Computed values

At the r²SCAN level, NiAsTe [P2_1/c] shows a reflectance at a wavelength of 450 nm of 57 %, a reflectance at a wavelength of 550 nm of 56 %, a reflectance at a wavelength of 633 nm of 55 % and a reflectance at a wavelength of 650 nm of 55 %.
According to r²SCAN, Fe9ZrLa2 [R-3m] has a Fe–Fe nearest-neighbor distance of 2.46 Å, a nearest-neighbour Zr–Fe distance of 2.94 Å and a nearest-neighbour La–Fe distance of 3.00 Å.
According to r²SCAN + SOC, Na2Rb2SeS [P4mm] has a SOC-induced valence-band spin splitting of 0.00 meV and an energy separation of the spin-split conduction bands of 0.00 meV.
At the r²SCAN level, FeHfP [Pnma] shows a bulk modulus B0 of 171 GPa.
According to r²SCAN, AlIr2TiCa [I-4m2] has a real part of the dielectric constant at a wavelength of 633 nm of 5.4 and an ε2 at 633 nm of 20.
At the r²SCAN+rVV10 level, C6H8I4N4Pb [C2/c] shows an a-axis electron effective mass of 3.1 m₀ and an electron effective mass along b of 7.6 m₀.
At the r²SCAN+rVV10 level, C36H20F8N4O8 [P-1] shows an energy above the convex hull of 308 meV atom⁻¹, an energy of cohesion of 5.32 eV atom⁻¹ and a ρ_calc of 1.77 g cm⁻³.
At the r²SCAN+rVV10 level, C14H14Cl2HgN2O [P-1] shows an average QTAIM atomic volume of N of 13.1 Å3, an average QTAIM atomic volume of H of 6.4 Å3, an average QTAIM atomic volume of Hg of 23.3 Å3, an average QTAIM atomic volume of C of 10.0 Å3, an average QTAIM atomic volume of O of 14.5 Å3 and an average QTAIM atomic volume of Cl of 33.0 Å3.
According to r²SCAN, Pb2Fr3F7 [I4/mmm] has a valence-band hole effective mass within the ab plane of 0.42 m₀.
According to r²SCAN+rVV10 shifted to the HSE06 gap, C16H4F10N4 [P-1] has a real part of the refractive index at 589 nm with the electric field 46° off the a axis of 1.47, a 589 nm refractive index along an indicatrix axis inclined at 33° to b of 1.90 and a real part of the refractive index at 589 nm with the electric field 45° off the a axis of 2.15.
According to r²SCAN, Fe7Ir [I4/mmm] has a 3d-projected electron count per Fe site in the occupied bands of 6.7, an occupied Fe 3d band centre relative to EF of -2.46 eV, a 5d-projected electron count per Ir site in the occupied bands of 8.1 and an occupied Ir 5d band centre relative to EF of -3.27 eV.
At the r²SCAN+rVV10 level, CePbRb2S4 [P2/m] shows a VB1–VB2 splitting of 0.71 eV.
According to r²SCAN, Sc6AsP2S3 [C2/m] has a nearest-neighbour Sc–P distance of 2.60 Å, a nearest-neighbour Sc–S distance of 2.64 Å and a nearest-neighbour Sc–As distance of 2.66 Å.
At the r²SCAN level, RuRhSr2O6 [C2/m] shows a net magnetization of 0.0 μB per atom.
At the r²SCAN+rVV10 level, BeICl [C2/m] shows a VB1–VB2 splitting of 0.21 eV.
At the r²SCAN level, Mg8InAl2 [Imm2] shows an Im ε_inter at ħω = 0.5 eV of 60, an Im ε_inter at ħω = 0.75 eV of 31, an Im ε_inter at ħω = 1 eV of 50, an Im ε_inter at ħω = 1.25 eV of 71, an Im ε_inter at ħω = 1.5 eV of 60 and an Im ε_inter at ħω = 2 eV of 28.